Relaxed structures from a DFT study of these cases:
- an In dangling bond (backed by two P and one O) with added F near the interface of Al2O3 on In-terminated InP(001)
- an In dangling bond (backed by two P and one O) near the interface of Al2O3 on In-terminated InP(001)

They can include metastable forms and reference structures, such as a clean host or a free molecule. Learned potentials proposed many of the starting structures, and made any amorphous part.

A periodic cell (Al58FH2In56O98P48, charge +1), relaxed in r2SCAN:
263
Lattice="11.8136 0 0 0 11.8136 0 0.3338 0.4991 31.6408" pbc="T T T"
In 0.507 0.152 0.05
In 8.978 3.05 0.122
In 11.503 6.294 0.146
O 7.88 10.868 0.094
In 2.748 3.321 0.179
In 6.051 0.056 0.402
In 8.913 9.242 0.87
In 2.935 9.098 0.991
P 4.495 4.78 1.51
P 7.394 1.793 1.681
P 10.269 4.656 1.676
P 7.296 7.511 1.736
P 1.532 1.747 1.796
P 1.344 7.424 1.828
P 10.629 10.803 1.824
P 4.543 10.662 2.027
In 5.861 3.297 3.092
In 8.952 0.323 3.167
In 11.805 3.218 3.157
In 3.057 6.095 3.188
In 8.827 6.116 3.209
In 2.969 0.374 3.345
In 5.972 9.01 3.341
In 11.845 9.139 3.268
P 4.529 1.811 4.728
P 10.351 1.794 4.724
P 1.535 4.642 4.662
P 7.333 4.672 4.685
P 10.334 7.619 4.668
P 1.532 10.614 4.738
P 7.488 10.6 4.666
P 4.411 7.608 4.762
In 5.989 0.255 6.147
In 8.812 3.216 6.144
In 11.865 6.162 6.089
In 11.835 0.279 6.163
In 2.989 3.216 6.192
In 5.925 6.143 6.204
In 8.913 9.116 6.17
In 3.009 9.182 6.191
P 10.3 4.732 7.555
P 1.469 7.712 7.578
P 1.517 1.737 7.68
P 7.415 1.729 7.688
P 4.448 4.676 7.708
P 7.408 7.655 7.651
P 4.498 10.627 7.675
P 10.373 10.605 7.655
In 11.69 3.187 8.985
In 3.006 6.317 9.001
In 8.91 0.251 9.144
In 8.895 6.187 9.109
In 5.95 9.12 9.145
In 11.837 9.133 9.125
In 2.988 0.249 9.162
In 5.959 3.219 9.172
P 1.218 4.974 10.294
P 4.592 1.619 10.645
P 10.405 1.715 10.632
P 7.47 4.688 10.617
P 4.492 7.603 10.626
P 10.413 7.605 10.616
P 7.497 10.523 10.623
P 1.517 10.569 10.623
F 2.346 3.868 10.906
In 11.871 0.214 12.125
In 8.942 3.212 12.095
In 6.017 6.151 12.109
In 2.982 9.062 12.064
In 8.946 9.057 12.119
In 6.089 11.988 12.126
In 11.814 6.186 12.225
In 3.432 2.795 12.524
P 4.485 10.524 13.484
P 7.491 1.758 13.582
P 1.546 7.634 13.64
P 7.513 7.574 13.637
P 10.376 10.547 13.613
P 1.489 1.723 13.651
P 10.408 4.62 13.657
P 4.582 4.686 13.669
In 6.015 9.156 14.981
In 3.042 11.986 14.974
In 8.943 0.282 15.083
In 3 6.107 15.095
In 11.779 9.022 15.136
In 6.033 3.169 15.161
In 11.852 3.194 15.236
In 8.967 6.075 15.191
P 4.638 7.565 16.449
P 1.425 10.693 16.414
P 4.65 1.459 16.458
P 7.294 10.764 16.47
P 1.573 4.693 16.629
P 10.428 1.618 16.683
P 7.494 4.573 16.696
P 10.501 7.448 16.75
In 3.003 9.081 17.489
In 8.83 9.122 17.563
In 3.049 2.912 17.676
In 6.34 6.424 17.992
In 0.345 0.394 18.221
In 8.885 2.962 18.223
O 1.484 7.945 18.365
In 6.039 0.339 18.486
In 0.47 6.16 18.502
O 7.295 8.116 18.607
O 1.496 2.018 18.787
O 7.774 1.392 19.155
O 4.435 3.308 19.156
H 9.668 4.052 19.309
O 2.654 10.145 19.313
O 8.597 10.253 19.364
O 3.336 5.976 19.666
Al 1.281 8.998 19.749
O 4.284 0.675 19.751
O 5.609 10.25 19.802
O 0.671 4.581 19.922
Al 7.118 9.299 19.932
Al 4.561 4.813 20.005
O 6.039 5.815 19.977
O 11.38 9.329 19.975
O 11.524 11.773 20.134
Al 1.084 2.9 20.249
Al 10.07 10.66 20.342
Al 3.947 10.841 20.333
O 11.689 6.927 20.624
Al 4.344 2.218 20.754
Al 7.921 1.406 20.972
O 11.363 2.458 20.998
O 6.21 2.16 21.123
Al 3.037 6.79 21.147
O 2.223 8.312 21.094
O 2.562 2.915 21.227
O 9.487 0.443 21.344
Al 0.395 5.479 21.411
O 7.112 8.231 21.387
Al 10.919 8.325 21.495
O 4.71 4 21.589
Al 6.155 6.71 21.551
O 9.526 9.536 21.607
O 8.485 3.052 21.695
Al 11.326 0.804 21.834
O 3.147 10.625 21.988
Al 10.21 3.248 22.133
Al 6.645 3.663 22.128
O 2.062 5.631 22.136
O 4.489 6.892 22.138
O 7.253 11.933 22.137
O 4.228 1.145 22.341
O 10.869 4.875 22.407
O 1.203 0.89 22.553
Al 3.017 4.057 22.596
O 6.866 5.427 22.557
O 9.815 7.374 22.626
Al 2.117 9.236 22.624
Al 8.426 8.56 22.685
O 0.296 9.05 22.667
Al 5.902 1.047 22.819
Al 8.898 11.509 23.022
Al 2.81 12.104 23.007
O 10.792 11.455 23.227
O 10.925 2.266 23.429
O 6.434 2.661 23.573
Al 10.182 6.013 23.654
O 1.556 3.709 23.761
O 2.835 8.086 23.787
O 4.096 4.726 23.875
O 8.493 9.972 23.864
Al 0.997 2.02 23.964
Al 3.765 6.543 23.983
O 7.558 7.695 24.02
Al 11.725 10.209 23.979
O 8.75 1.113 24.154
O 1.745 10.325 24.229
Al 7.154 6.01 24.256
O 8.865 5.184 24.446
O 2.74 1.213 24.546
O 6.081 0.419 24.585
O 11.664 6.349 24.589
Al 7.248 1.732 24.812
Al 1.123 5.089 24.87
O 5.27 6.833 24.854
Al 10.226 1.623 25.094
Al 8.124 8.945 25.294
Al 2.357 8.965 25.252
O 12.012 1.418 25.414
Al 4.982 4.519 25.387
O 6.718 4.745 25.421
O 2.559 5.94 25.385
O 10.948 9.551 25.41
O 6.316 9.557 25.578
O 9.396 7.58 25.751
Al 8.451 4.122 25.896
Al 11.317 7.755 25.871
O 10.148 3.308 25.965
Al 5.367 8.156 26.047
Al 3.646 1.372 26.064
O 4.566 2.936 26.131
Al 6.033 11.228 26.055
O 7.756 2.494 26.259
O 1.2 8.306 26.381
O 3.689 8.737 26.362
O 9.681 0.458 26.483
O 0.994 4.264 26.451
O 4.518 11.789 26.745
O 8.544 9.716 26.898
Al 10.222 10.512 26.882
Al 0.711 0.963 26.997
O 4.46 5.304 27.003
Al 2.58 5.071 27.142
Al 11.359 3.579 27.233
O 11.055 6.522 27.19
Al 9.29 6.635 27.235
O 6.529 7.446 27.237
O 12.027 11.159 27.23
O 2.35 1.427 27.309
O 8.61 5.038 27.437
O 6.892 12.077 27.399
Al 8.379 1.28 27.59
Al 2.56 8.07 27.747
Al 4.781 3.627 27.893
O 11.501 1.986 28.044
O 1.892 6.409 28.107
Al 5.522 6.314 28.255
Al 7.626 8.849 28.255
O 3.039 3.78 28.374
O 10.775 9.42 28.415
Al 12.051 6.122 28.549
O 4.121 7.529 28.537
Al 5.346 12.144 28.523
O 4.856 2.055 28.62
O 6.127 4.614 28.642
O 6.057 9.682 28.617
O 8.812 7.467 28.658
O 8.544 2.668 28.77
O 11.626 4.422 28.813
Al 0.379 10.355 28.765
Al 3.037 1.908 28.935
Al 7.856 4.248 28.902
O 1.969 9.509 28.853
O 9.185 12.11 29.024
O 3.65 11.936 29.336
Al 10.628 1.215 29.412
Al 5.141 8.549 29.559
Al 9.987 8.391 29.672
O 11.447 7.109 29.795
O 8.445 9.533 29.774
O 6.1 7.092 29.912
O 11.773 11.707 29.888
Al 2.989 10.492 29.966
Al 8.013 11.204 29.981
O 6.414 12.019 30.004
O 1.721 2.159 30.148
Al 0.54 3.493 30.161
O 8.107 4.841 30.604
O 10.894 2.475 30.724
O 4.145 9.366 30.709
H 4.295 2.991 30.872
O 1.255 4.751 31.174
O 10.363 8.439 31.426
O 2.09 10.837 31.431
In 6.786 6.222 31.624

A periodic cell (Al58FH2In56O98P48, charge +1), relaxed in r2SCAN:
263
Lattice="11.8136 0 0 0 11.8136 0 0.3338 0.4991 31.6408" pbc="T T T"
In 0.516 0.124 0.051
In 8.989 3.03 0.117
In 11.512 6.275 0.143
O 7.89 10.845 0.098
In 2.765 3.274 0.174
In 6.059 0.033 0.405
In 8.922 9.216 0.871
In 2.943 9.066 0.988
P 4.525 4.723 1.507
P 7.418 1.763 1.68
P 10.292 4.626 1.673
P 7.323 7.468 1.74
P 1.562 1.7 1.801
P 1.36 7.386 1.824
P 10.653 10.76 1.826
P 4.559 10.622 2.024
In 11.841 3.188 3.144
In 5.905 3.265 3.106
In 8.979 0.291 3.156
In 3.07 6.03 3.164
In 8.857 6.079 3.22
In 5.988 8.967 3.332
In 0.049 9.093 3.279
In 2.984 0.315 3.361
P 7.528 10.546 4.642
P 4.551 1.771 4.719
P 10.395 1.757 4.702
P 1.554 4.605 4.669
P 7.391 4.625 4.714
P 4.434 7.532 4.725
P 10.374 7.562 4.692
P 1.557 10.541 4.765
In 6.026 0.207 6.099
In 0.084 6.109 6.141
In 11.855 0.242 6.155
In 3.017 3.175 6.188
In 8.928 3.199 6.165
In 5.952 6.109 6.196
In 3.001 9.026 6.185
In 8.944 9.073 6.168
P 7.497 1.665 7.623
P 7.449 7.601 7.646
P 4.558 10.488 7.564
P 1.54 1.697 7.67
P 4.467 4.653 7.698
P 10.414 4.656 7.661
P 1.52 7.588 7.681
P 10.41 10.559 7.65
In 6.079 3.22 9.039
In 2.994 11.878 8.973
In 8.954 0.213 9.133
In 8.937 6.145 9.123
In 5.985 9.064 9.128
In 11.866 9.091 9.139
In 11.859 3.159 9.153
In 3.02 6.154 9.165
P 4.773 1.392 10.298
P 10.38 1.711 10.642
P 7.444 4.691 10.621
P 1.414 4.78 10.623
P 4.49 7.624 10.632
P 10.364 7.647 10.628
P 7.481 10.531 10.601
P 1.512 10.595 10.62
F 3.646 2.271 11.191
In 11.837 0.244 12.136
In 8.931 3.235 12.1
In 5.981 6.179 12.117
In 2.958 9.076 12.063
In 8.911 9.086 12.131
In 6.096 11.988 12.14
In 11.778 6.227 12.172
In 2.541 3.665 12.537
P 4.447 10.573 13.468
P 7.449 1.796 13.574
P 7.474 7.605 13.645
P 1.503 7.67 13.638
P 10.339 10.579 13.621
P 1.387 1.787 13.695
P 10.374 4.67 13.657
P 4.489 4.751 13.659
In 3.037 0.285 14.926
In 5.978 9.202 14.975
In 8.905 0.324 15.089
In 5.92 3.18 15.109
In 2.993 6.218 15.14
In 11.747 9.057 15.141
In 8.928 6.109 15.196
In 11.745 3.221 15.288
P 1.397 10.776 16.363
P 4.619 1.487 16.475
P 4.612 7.655 16.489
P 7.27 10.788 16.474
P 7.407 4.594 16.649
P 1.545 4.731 16.613
P 10.352 1.649 16.732
P 10.481 7.472 16.753
In 2.954 9.176 17.474
In 8.809 9.142 17.565
In 3.017 2.954 17.674
In 6.311 6.448 17.989
In 0.321 0.418 18.219
In 8.795 3.013 18.224
O 1.469 7.988 18.352
In 6.024 0.343 18.491
In 0.485 6.184 18.505
O 7.282 8.128 18.611
O 1.473 2.041 18.781
O 7.746 1.404 19.161
O 4.416 3.321 19.155
H 9.554 4.123 19.308
O 2.614 10.191 19.32
O 8.575 10.267 19.37
O 3.312 5.983 19.666
O 4.275 0.685 19.752
Al 1.264 9.018 19.753
O 5.586 10.253 19.807
O 0.652 4.592 19.922
Al 7.099 9.308 19.937
Al 4.544 4.824 20.005
O 6.02 5.829 19.974
O 11.36 9.339 19.976
O 11.509 11.782 20.133
Al 1.067 2.913 20.249
Al 10.054 10.67 20.342
Al 3.929 10.854 20.337
O 11.692 6.943 20.625
Al 4.33 2.23 20.752
Al 7.908 1.411 20.976
O 11.347 2.466 20.998
O 6.197 2.169 21.129
Al 3.024 6.799 21.149
O 2.221 8.328 21.088
O 2.546 2.922 21.225
O 9.474 0.449 21.347
Al 0.382 5.489 21.412
O 7.099 8.237 21.392
Al 10.909 8.336 21.494
O 4.696 4.009 21.587
Al 6.143 6.715 21.552
O 9.512 9.546 21.61
O 8.473 3.056 21.702
Al 11.315 0.811 21.834
O 3.141 10.632 21.994
Al 10.199 3.255 22.137
Al 6.634 3.668 22.133
O 2.05 5.638 22.138
O 4.478 6.893 22.138
O 7.239 11.937 22.138
O 4.215 1.155 22.34
O 10.857 4.883 22.407
O 1.194 0.894 22.552
Al 3.005 4.062 22.594
O 6.855 5.432 22.557
O 9.809 7.38 22.625
Al 2.111 9.241 22.626
Al 8.416 8.564 22.686
O 0.29 9.058 22.663
Al 5.888 1.053 22.818
Al 8.888 11.509 23.022
Al 2.801 12.11 23.006
O 10.784 11.459 23.229
O 10.917 2.269 23.43
O 6.421 2.665 23.579
Al 10.173 6.02 23.657
O 1.549 3.71 23.761
O 2.827 8.084 23.786
O 4.089 4.723 23.877
O 8.486 9.974 23.868
Al 0.988 2.022 23.965
Al 3.76 6.542 23.987
O 7.559 7.693 24.022
Al 11.718 10.211 23.979
O 8.741 1.113 24.155
O 1.737 10.322 24.233
Al 7.143 6.012 24.259
O 8.859 5.182 24.446
O 2.733 1.209 24.548
O 6.071 0.419 24.584
O 11.661 6.349 24.588
Al 7.239 1.731 24.813
O 5.27 6.835 24.848
Al 1.118 5.089 24.871
Al 10.22 1.617 25.093
Al 8.125 8.941 25.296
Al 2.352 8.962 25.253
O 12.008 1.413 25.412
Al 4.981 4.497 25.38
O 6.713 4.739 25.419
O 2.555 5.939 25.387
O 10.945 9.545 25.408
O 6.317 9.551 25.58
O 9.398 7.572 25.751
Al 8.448 4.116 25.893
Al 11.317 7.75 25.873
O 10.145 3.301 25.966
Al 5.367 8.151 26.049
Al 3.645 1.356 26.063
O 4.569 2.917 26.127
Al 6.033 11.222 26.05
O 7.752 2.489 26.26
O 0.993 4.256 26.45
O 1.198 8.299 26.384
O 3.688 8.73 26.359
O 9.68 0.449 26.48
O 4.518 11.773 26.744
O 8.547 9.707 26.901
Al 10.223 10.504 26.882
Al 0.712 0.952 26.992
O 4.461 5.286 26.996
Al 2.582 5.057 27.14
Al 11.36 3.566 27.233
O 11.057 6.509 27.188
Al 9.292 6.623 27.232
O 6.533 7.433 27.233
O 12.026 11.149 27.228
O 2.351 1.41 27.309
O 8.609 5.027 27.435
O 6.894 12.066 27.396
Al 8.381 1.269 27.588
Al 2.563 8.057 27.743
Al 4.784 3.61 27.889
O 11.504 1.973 28.042
O 1.897 6.396 28.105
Al 5.527 6.297 28.247
Al 7.632 8.837 28.256
O 3.042 3.764 28.371
O 10.781 9.404 28.412
Al 12.055 6.107 28.544
O 4.129 7.514 28.527
Al 5.353 12.127 28.524
O 4.86 2.038 28.615
O 6.129 4.598 28.637
O 6.063 9.667 28.619
O 8.817 7.453 28.657
O 8.548 2.654 28.768
O 11.634 4.407 28.815
O 1.975 9.495 28.849
Al 0.385 10.339 28.76
Al 3.043 1.888 28.934
Al 7.86 4.232 28.899
O 9.192 12.095 29.021
O 3.659 11.918 29.337
Al 10.637 1.197 29.41
Al 5.147 8.528 29.555
Al 9.995 8.375 29.67
O 11.455 7.091 29.793
O 8.453 9.518 29.774
O 6.104 7.071 29.91
O 11.78 11.688 29.886
Al 2.997 10.473 29.964
Al 8.024 11.189 29.984
O 6.425 12.004 30.005
O 1.728 2.135 30.147
Al 0.551 3.473 30.16
O 8.116 4.821 30.601
O 10.904 2.455 30.722
O 4.151 9.343 30.705
H 4.304 2.946 30.856
O 1.275 4.719 31.18
O 10.373 8.419 31.423
O 2.1 10.811 31.431
In 6.795 6.198 31.62

A periodic cell (Al58FH2In56O98P48, net moment 1 μB), relaxed in r2SCAN:
263
Lattice="11.8136 0 0 0 11.8136 0 0.3338 0.4991 31.6408" pbc="T T T"
In 0.503 0.151 0.053
In 8.968 3.046 0.1
In 11.487 6.309 0.15
O 7.876 10.868 0.095
In 2.751 3.318 0.209
In 6.054 0.083 0.391
In 8.913 9.249 0.89
In 2.93 9.111 0.99
P 4.509 4.785 1.516
P 10.234 4.663 1.65
P 7.399 1.803 1.686
P 7.295 7.513 1.748
P 1.527 1.733 1.81
P 1.33 7.442 1.813
P 10.63 10.81 1.84
P 4.534 10.695 1.999
In 11.753 3.208 3.112
In 5.872 3.307 3.109
In 8.945 0.327 3.184
In 3.037 6.095 3.155
In 8.821 6.112 3.225
In 5.979 9.064 3.309
In 11.841 9.139 3.288
In 2.969 0.363 3.372
P 1.438 4.68 4.577
P 4.53 1.823 4.747
P 10.345 1.799 4.733
P 7.362 4.653 4.733
P 10.33 7.612 4.683
P 4.372 7.676 4.685
P 7.484 10.609 4.682
P 1.536 10.592 4.77
In 2.819 3.185 6.048
In 11.845 6.159 6.133
In 5.962 6.287 6.078
In 5.978 0.249 6.18
In 11.831 0.277 6.175
In 8.886 3.236 6.234
In 2.987 9.142 6.25
In 8.908 9.108 6.181
P 4.165 4.954 7.36
P 7.539 1.617 7.702
P 1.528 1.719 7.678
P 10.413 4.685 7.671
P 1.502 7.62 7.66
P 7.429 7.634 7.673
P 10.429 10.538 7.658
P 4.519 10.586 7.685
F 5.171 3.817 8.095
In 3.022 0.23 9.145
In 8.947 6.163 9.132
In 9.009 0.148 9.191
In 11.862 3.184 9.164
In 2.927 6.211 9.23
In 5.971 9.101 9.179
In 11.87 9.086 9.173
In 6.42 2.755 9.636
P 1.532 10.577 10.632
P 4.47 1.641 10.732
P 10.426 1.69 10.663
P 1.517 4.662 10.657
P 7.539 4.712 10.713
P 4.518 7.589 10.653
P 10.411 7.602 10.659
P 7.463 10.546 10.664
In 3.007 3.214 12.142
In 2.975 9.047 12.076
In 8.928 9.06 12.145
In 11.884 0.209 12.175
In 9.018 3.204 12.176
In 5.99 6.14 12.19
In 11.876 6.134 12.178
In 6.007 11.997 12.197
P 4.47 10.486 13.525
P 1.518 1.764 13.607
P 7.484 1.754 13.59
P 4.5 4.647 13.618
P 1.53 7.632 13.643
P 10.366 10.542 13.632
P 10.451 4.643 13.692
P 7.516 7.57 13.668
In 3.048 12.045 14.93
In 6.014 9.137 15.019
In 8.938 0.283 15.098
In 5.961 3.159 15.104
In 3.008 6.111 15.08
In 11.772 9.016 15.147
In 11.877 3.166 15.229
In 8.968 6.065 15.211
P 1.424 10.726 16.382
P 4.646 1.456 16.466
P 4.619 7.564 16.474
P 7.292 10.763 16.488
P 1.579 4.694 16.623
P 10.423 1.625 16.693
P 7.443 4.557 16.662
P 10.501 7.44 16.772
In 2.978 9.106 17.472
In 8.831 9.121 17.569
In 3.046 2.917 17.666
In 6.338 6.419 17.984
In 0.347 0.393 18.216
In 8.856 2.976 18.195
O 1.485 7.941 18.367
In 6.037 0.34 18.479
In 0.45 6.156 18.477
O 7.296 8.108 18.615
O 1.5 2.016 18.793
O 7.772 1.397 19.158
O 4.43 3.301 19.163
H 9.622 4.071 19.296
O 2.631 10.155 19.316
O 8.587 10.248 19.38
O 3.345 5.975 19.672
Al 1.274 8.989 19.748
O 4.283 0.669 19.764
O 5.59 10.228 19.817
O 0.675 4.586 19.926
Al 7.106 9.294 19.93
Al 4.567 4.81 20.002
O 6.047 5.809 19.981
O 11.372 9.326 19.978
O 11.525 11.768 20.139
Al 1.085 2.905 20.245
Al 10.068 10.658 20.34
Al 3.938 10.834 20.329
O 11.7 6.94 20.644
Al 4.34 2.217 20.75
Al 7.924 1.409 20.966
O 11.366 2.458 21
O 6.21 2.161 21.129
Al 3.042 6.794 21.144
O 2.228 8.317 21.097
O 2.559 2.917 21.233
O 9.489 0.448 21.346
Al 0.402 5.485 21.409
O 7.115 8.23 21.393
Al 6.156 6.709 21.547
Al 10.921 8.331 21.501
O 4.712 4.003 21.592
O 9.532 9.55 21.625
O 8.486 3.055 21.7
Al 11.33 0.799 21.821
O 3.145 10.631 21.994
Al 10.213 3.25 22.129
Al 6.645 3.666 22.126
O 2.069 5.637 22.143
O 4.492 6.897 22.142
O 7.255 11.937 22.138
O 4.227 1.158 22.348
O 10.873 4.878 22.404
O 1.201 0.892 22.554
Al 3.02 4.059 22.593
O 6.867 5.43 22.559
O 9.812 7.379 22.631
Al 2.118 9.242 22.624
Al 8.424 8.565 22.686
O 0.298 9.057 22.673
Al 5.904 1.056 22.809
Al 8.9 11.509 23.017
Al 2.811 12.114 23.004
O 10.794 11.465 23.235
O 10.925 2.281 23.437
O 6.436 2.667 23.575
Al 10.185 6.012 23.647
O 1.558 3.712 23.763
O 2.835 8.09 23.789
O 4.095 4.729 23.877
O 8.488 9.977 23.869
Al 0.99 2.025 23.96
Al 3.764 6.546 23.975
O 7.556 7.698 24.025
Al 11.726 10.216 23.982
O 8.751 1.113 24.154
O 1.742 10.327 24.238
Al 7.158 6.012 24.254
O 8.868 5.186 24.444
O 2.738 1.216 24.547
O 6.08 0.423 24.58
O 11.663 6.35 24.59
Al 7.25 1.733 24.806
Al 1.124 5.091 24.868
O 5.264 6.833 24.856
Al 10.227 1.624 25.089
Al 8.121 8.948 25.294
Al 2.353 8.966 25.253
O 12.013 1.418 25.413
Al 4.982 4.529 25.386
O 6.719 4.751 25.422
O 2.557 5.943 25.387
O 10.947 9.553 25.411
O 6.31 9.559 25.577
O 9.395 7.584 25.754
Al 8.453 4.122 25.89
Al 11.315 7.755 25.87
O 10.148 3.308 25.968
Al 5.362 8.158 26.045
Al 6.031 11.232 26.047
Al 3.645 1.378 26.06
O 4.566 2.942 26.129
O 7.755 2.495 26.253
O 1.197 8.305 26.383
O 3.685 8.74 26.365
O 9.682 0.457 26.481
O 0.992 4.266 26.451
O 4.518 11.793 26.74
O 8.54 9.719 26.898
Al 10.22 10.512 26.879
Al 0.713 0.962 26.994
O 4.457 5.308 27.004
Al 2.577 5.073 27.141
Al 11.361 3.578 27.234
O 11.053 6.521 27.191
Al 9.289 6.637 27.234
O 6.524 7.449 27.236
O 12.027 11.16 27.23
O 2.351 1.429 27.308
O 8.611 5.039 27.429
O 6.892 12.077 27.392
Al 8.38 1.278 27.583
Al 2.556 8.069 27.746
Al 4.779 3.629 27.89
O 11.502 1.984 28.041
O 1.887 6.409 28.11
Al 5.521 6.316 28.255
Al 7.617 8.852 28.251
O 3.038 3.781 28.373
O 10.771 9.422 28.412
O 4.117 7.529 28.537
Al 5.348 12.144 28.517
O 4.856 2.056 28.618
O 6.127 4.614 28.634
Al 12.046 6.122 28.553
O 6.047 9.686 28.612
O 8.806 7.47 28.655
O 8.543 2.664 28.759
O 11.63 4.42 28.816
Al 0.376 10.354 28.764
Al 3.037 1.908 28.936
Al 7.857 4.245 28.887
O 1.967 9.509 28.85
O 9.187 12.11 29.022
O 3.654 11.935 29.33
Al 10.632 1.211 29.409
Al 5.137 8.549 29.558
Al 9.977 8.398 29.67
O 11.435 7.11 29.795
O 8.435 9.536 29.766
O 6.1 7.095 29.906
O 11.77 11.703 29.887
Al 2.989 10.493 29.961
Al 8.015 11.207 29.984
O 6.42 12.026 29.996
O 1.719 2.151 30.144
Al 0.545 3.491 30.166
O 8.122 4.841 30.574
O 10.898 2.469 30.721
O 4.142 9.368 30.707
H 4.281 2.976 30.887
O 1.26 4.741 31.184
O 10.358 8.459 31.421
O 2.086 10.84 31.421
In 6.811 6.221 31.613
